First-principles data

elementary step Ti(CH₃)₂* + * → Ti(CH₂)(CH₃)* + H* on Al₃Ti(110) with Al termination | r²SCAN+rVV10//rev-vdW-DF2 (remark: the same calculation in rev-vdW-DF2 missed its lab check; the barrier may be too low, as DFT didn't follow the whole path) | transition-state energy relative to the adsorbed reactant 0.85 eV